Calculated properties

Ga₂Ti₃N₂ in No. 164 / r2SCAN / net magnetic moment μ: 0.00 μB/atom
Y2Ni12P7 in P-6 / r²SCAN+rVV10 / net magnetic moment μ: 0.00 μB/atom
indium(III) selenide in No. 14 / r²SCAN+rVV10 / net magnetic moment μ: 0.00 μB/atom
Os2Ga5Si in C2/m / revTPSS / net magnetic moment μ: 0.00 μB/atom